Computed values

Formula & Space group & Case & Functional & Remark & Principal ¹H hyperfine value (smallest in size) [MHz] & Principal ¹H hyperfine value (middle in size) [MHz] & Principal ¹H hyperfine value (largest in size) [MHz] \\
\hline
m-ZrO$_2$ & - & complex of the hydrogen interstitial and a substitutional chlorine impurity at the oxygen site, charge -1, spin 1/2, on the O site with 3 Zr at a mean 2.09 Å, about C1 symmetry, nucleus: H with 2 Zr at 1.94 to 2.11 Å and 1 O at 2.20 Å, part of the defect, 3.52 Å from the atom with the most spin & HSE & - & -1.24 & -1.67 & 2.60 \\
zinc-blende BN & - & complex of the hydrogen interstitial and a substitutional magnesium impurity at the boron site, charge -1, spin 1/2, about C3v symmetry, nucleus: H with 3 B at 1.61 Å, 1 Mg at 1.67 Å and 3 N at 1.83 Å, part of the defect and with the most spin & HSE & this charge is never the stable one & 1332 & 1332 & 1337 \\
theta-Al2O3 & C2/m & Mg on Al's site next to interstitial H, charge +1, spin 1/2, on the Al site with 6 O at a mean 1.93 Å, about C1 symmetry, nucleus: H with 1 O at 0.98 Å, part of the defect, 3.67 Å from the atom with the most spin & HSE & HSE06, which gave the structure, may spread the hole too far & -1.14 & -1.34 & 2.57 \\